Calculated properties

At the HSE06 + SOC level, electrons as charge carriers in Al4SbAs3 (P-43m) shows a Seebeck coefficient S at T = 900 K and doping concentration 1e+18 cm⁻³ of -447 μV/K, a Seebeck coefficient S at T = 900 K and doping concentration 1e+19 cm⁻³ of -256 μV/K and a Seebeck coefficient S at T = 900 K and doping concentration 1e+20 cm⁻³ of -104 μV/K.
According to r²SCAN and HSE06, CaPdF5 (C2/c) has a static k value of 5.8.
According to r²SCAN + SOC, electrons as charge carriers in AuBaAs (P63/mmc) (remark: The undoped crystal's own electrons and holes change the coefficient by 10 μV/K or more up to 10²⁰ per cm³ at 300 K, up to 10²⁰ at 600 K and up to 10²⁰ at 900 K, and the second set's often at heavier doping and lower temperature too. Those values, of which some even have their sign reversed, hang on the overlap, and on giving electrons and holes the same relaxation time. r2SCAN can close a real gap) has a largest ratio of power factor to scattering time at room temperature of 6.1 ×10¹⁰ W/(m K² s), a largest ratio of power factor to scattering time at 600 K of 18 ×10¹⁰ W/(m K² s) and a largest ratio of power factor to scattering time at 900 K of 34 ×10¹⁰ W/(m K² s).
According to r²SCAN + SOC, electrons in Cu3PSe4 (I-42m) (remark: The undoped crystal's own electrons and holes change the coefficient by 10 μV/K or more up to 10¹⁸ per cm³ at 300 K, up to 10¹⁹ at 600 K and up to 10²⁰ at 900 K, and the second set's often at heavier doping and lower temperature too. Those values hang on the gap, and on giving electrons and holes the same relaxation time. r2SCAN usually makes a gap too narrow. HSE06 gives these bands a gap of 0.89 eV) has a Seebeck coefficient S at T = 600 K and doping concentration 1e+18 cm⁻³ of -63 μV/K, a Seebeck coefficient S at T = 600 K and doping concentration 1e+19 cm⁻³ of -203 μV/K, a Seebeck coefficient S at T = 600 K and doping concentration 1e+20 cm⁻³ of -161 μV/K and a Seebeck coefficient S at T = 600 K and doping concentration 1e+21 cm⁻³ of -71 μV/K.